When one N2 molecule on free-standing monolayer 1H-MoS2 with one S vacancy in the upper face (chemisorbed) is calculated with r2SCAN+rVV10 (remark: one such state, which may not be the lowest), the height of its centre of mass above the sheet's mid-plane is 1.90 Å, the lateral distance of the center of mass from the defect center is 0.00 Å, the acute angle between the molecule's axis and the sheet's normal is 0 degrees, the q_Bader(molecule) is -0.71 e, the nearest N–Mo distance (N in the molecule, Mo in the sheet) is 2.24 Å and the N-N bond length in the molecule is 1.198 Å.